First-principles data

When monoclinic Ca3Hf2ZrN6 (C2/m) is calculated with DFT-LDA (remark: doubtful: it includes the strain energy of another functional's geometry), the ΔE_mix vs. R-3m CaHfN2 and R-3m CaZrN2 is 0.823 meV atom⁻¹.